{"formula": "Rb10CuAuO4Te2", "sg": "I4/mmm, #139", "xc": "BEEF-vdW", "volume per atom [A^3/atom]": 35.7}
{"formula": "barium lanthanum palladium antimonide (BaLaPd2Sb2)", "sg": "P-3m1, #164", "case": "Pb at the Sb position, 1 in 8", "xc": "HSE06", "density of states N(E) averaged over approximately E_F ± 0.4 eV [states/eV per atom]": 0.286}
{"formula": "iridium indium oxide (IrIn2O6)", "sg": "Pnnm, #58", "case": "(100)-oriented surface, 10.0 Å film", "xc": "HSE06", "calculated bandgap energy [eV]": 0.00}
{"formula": "YPdGa2Al4 intermetallic", "sg": "P4/mmm, #123", "case": "neutral Pd monovacancy, 32-atom cell", "xc": "TM", "density of states N(E) averaged over approximately E_F ± 0.4 eV [states/eV per atom]": 0.253}
{"formula": "NiAs-type ScTe", "sg": "P63/mmc, #194", "case": "Sn at the Sc position, 1 in 24", "xc": "r2SCAN", "density of states N(E) averaged over approximately E_F ± 0.4 eV [states/eV per atom]": 0.759}
{"formula": "zirconium tin antimonide (Zr5SnSb2)", "sg": "C2/c, #15", "case": "Zn at the Sn position, 1 in 4", "xc": "r2SCAN", "density of states N(E) averaged over approximately E_F ± 0.4 eV [states/eV per atom]": 0.687}
{"formula": "Cd2BiAsO6", "sg": "Cmc21", "case": "neutral H interstitial, 40-atom cell", "xc": "LDA", "calculated largest spacing between adjacent energy levels near the Fermi level [eV]": 2.196, "calculated HOMO-LUMO gap [eV]": 0.000}
{"formula": "CaMgAl", "sg": "P-62m", "xc": "HSE06", "remark": "doubtful", "density of states N(E) averaged over approximately E_F ± 0.2 eV [states/eV per atom]": 0.466}
{"formula": "Sc2ZrCoCu2Al3", "sg": "Amm2", "case": "(010) surface, 5.7 Å film", "xc": "r2SCAN", "density of states N(E) averaged over approximately E_F ± 0.2 eV [states/eV per atom]": 0.821}
{"formula": "Ti2CoGa intermetallic", "sg": "P4/mmm, #123", "case": "(110)-oriented surface, 9.8 Å film", "xc": "PBEsol", "work function [eV]": 4.23}
{"formula": "potassium bromide (KBr3)", "sg": "R-3m, #166", "case": "neutral K monovacancy, 32-atom cell", "xc": "r²SCAN+D4", "calculated largest spacing between adjacent energy levels near the Fermi level [eV]": 2.268, "calculated HOMO-LUMO gap [eV]": 0.000}
{"formula": "CoPd2 intermetallic", "sg": "Immm, #71", "case": "(110)-oriented surface, 10.9 Å film", "xc": "r2SCAN", "average nearest-neighbor distance ⟨d_NN⟩ [Å]": 2.608, "z_max − z_min of the slab's atomic positions [Å]": 8.820, "minimum atomic pair distance r_min [Å]": 2.559}
{"formula": "Ca2MnO4", "sg": "Pbam", "xc": "PBEsol", "Debye temperature (elastic) [K]": 625.9}
{"formula": "NaTl2BiI6", "sg": "R3", "case": "Pb substituting for Tl (site 1 of 2), 25% Pb", "xc": "r2SCAN", "M_tot per cell [μ_B]": 1, "largest atomic spin magnetic moment [μ_B]": 0.408}
{"formula": "Mg4PdBi intermetallic", "sg": "C2/c, #15", "case": "(001)-oriented surface, 7.9 Å film", "xc": "HSE06", "remark": "doubtful: it includes the strain energy of another functional's geometry", "specific surface energy [J/m2]": 0.81}
{"formula": "CaNi2Ga2 intermetallic", "sg": "P4/nmm, #129", "case": "(100)-oriented surface, 6.2 Å film", "xc": "PBEsol", "specific surface energy [J/m2]": 1.26}
{"formula": "MgHf2Ir3", "sg": "P4/mmm", "case": "(101) surface, 15.0 Å film", "xc": "HSE06", "density of states N(E) averaged over approximately E_F ± 0.2 eV [states/eV per atom]": 0.264}
{"formula": "Mg4Zn3 intermetallic", "sg": "P6/mmm, #191", "case": "neutral Mg monovacancy (14-fold site), 42-atom cell, Zn-rich", "xc": "r2SCAN", "remark": "doubtful", "E_form [eV]": 0.86}
{"formula": "magnesium cobalt oxide (MgCoO3)", "sg": "R-3, #148", "case": "(10-11)-oriented surface, 8.1 Å film", "xc": "PBEsol", "magnetic moment [μ_B/atom]": 0.39}
{"formula": "Bi2Sb4Se4Te5", "sg": "Cm, #8", "xc": "PET-OMAD-S+D3(BJ) (machine-learned potential)", "arithmetic mean of the Voigt and Reuss shear moduli [GPa]": 20.57, "E_VRH [GPa]": 53.81, "Poisson's ratio (Hill)": 0.308}
{"formula": "Zr2CrIr2CuAl2", "sg": "P-4m2", "case": "Pt substituting for Ir (site 2 of 2), 1 in 8", "xc": "PBEsol", "density of states N(E) averaged over approximately E_F ± 0.4 eV [states/eV per atom]": 0.512, "spin polarization near E_F [%]": -23.59, "M_tot per cell [μ_B]": 5.49, "largest atomic spin magnetic moment [μ_B]": 2.281}
{"formula": "sodium nickel gallium fluoride (Na2NiGaF7)", "sg": "Imma, #74", "case": "Zn at the Na position (site 1 of 2), 1 in 8", "xc": "r2SCAN", "remark": "not the ground state", "ΔE_sub [eV]": 4.33}
{"formula": "IrIn6 intermetallic", "sg": "P4/mmm, #123", "case": "Cu at the Ir position, 1 in 4", "xc": "r2SCAN", "remark": "doubtful", "ΔE_sub [eV]": 0.74}
{"formula": "Mg2NiS2O2", "sg": "Cmmm", "xc": "BEEF-vdW", "ΔH_f [eV/atom]": -1.28}